formula  space group  method  compression modulus [GPa]
NaBa<sub>2</sub>La<sub>5</sub>Zn<sub>16</sub>Al<sub>8</sub>  Pmmm, no. 47  r2SCAN+rVV10  58
Cs2CdInOF5  I4mm  r2SCAN+rVV10  73
K2V3O8  P4bm  r2SCAN+U  39
MgSc7In8Te16  C2/m  DFT-r2SCAN  36
CaHf<sub>2</sub>TiRu<sub>4</sub>  R-3m, no. 166  DFT-r2SCAN  166
GdNb<sub>2</sub>O<sub>6</sub>  P-1, no. 2  r2SCAN+rVV10  128
CaRuO<sub>4</sub>  Pbcn, no. 60  r2SCAN+rVV10  95
Nb<sub>2</sub>CuZn<sub>2</sub>Al  Cmcm, no. 63  DFT-r2SCAN  162
ScMoGa<sub>5</sub>Ge  Cmmm, no. 65  DFT-r2SCAN  116
La<sub>8</sub>Pb<sub>5</sub>Sb  I-4, no. 82  r2SCAN+rVV10  51
Mn<sub>3</sub>Pd<sub>2</sub>  C2/m, no. 12  r2SCAN+rVV10  130
YMo<sub>4</sub>Ge<sub>2</sub>  Pnnm, no. 58  DFT-PBEsol  176